Calculated properties

Within r2SCAN+rVV10, tetragonal (P42/nmc) Hf0.25Zr0.75O2 with Ga on 6.25% of the cation sites and compensating vacancies on 1.56% of the O sites (stress-free, one quasi-random Zr23Hf7Ga2O63 cell) is found to have an average transverse effective charge Z*<sub>T</sub> of Ga of 3.31 e, an average transverse effective charge Z*<sub>T</sub> of Zr of 5.37 e, an average transverse effective charge Z*<sub>T</sub> of Hf of 5.28 e and an average transverse effective charge Z*<sub>T</sub> of O of -2.65 e.

Within r2SCAN+rVV10, Hf<sub>0.75</sub>Zr<sub>0.25</sub>O<sub>2</sub> in the tetragonal P42/nmc structure with Ga replacing 12.5% of the cations, charge-balanced by vacancies on 3.12% of the O sites (fully relaxed, single Hf<sub>21</sub>Zr<sub>7</sub>Ga<sub>4</sub>O<sub>62</sub> SQS) (remark: the tetragonal cell is distorted, and is tetragonal only on average) is found to have an average transverse effective charge Z*<sub>T</sub> of Ga of 3.31 e, an average transverse effective charge Z*<sub>T</sub> of Hf of 5.18 e, an average transverse effective charge Z*<sub>T</sub> of Zr of 5.30 e and an average transverse effective charge Z*<sub>T</sub> of O of -2.57 e.